First-principles data

1. BaGd4O13Si3 in P63, #173, site: Gd1: r2SCAN+U, at the excited state's structure depth of the Ce³⁺ 5d level below the conduction band minimum 0.89 eV
2. AsGa2Ge9Ta6 in C2, #5: DFT-LDA B0 174 GPa
3. NiGeTeO6 in P312: HSE calculated energy band gap 4.2 eV
4. InO4Sb in P4/m, #83: a learned potential, on slabs that it relaxed and DFT didn't Wulff-averaged surface energy from slabs optimized by a machine learning interatomic potential without DFT relaxation 0.75 J m⁻², Wulff area fraction of the main facet family from slabs relaxed with a machine-learning potential but not with DFT 66 %, flatness of the equilibrium crystal shape from slabs relaxed with a machine-learning potential rather than DFT 1, elongation of the Wulff polyhedron based on surface slabs relaxed by a machine-learned force field instead of DFT 1.82, Wulff shape sphericity (MLIP-relaxed slabs, no DFT relaxation) 0.84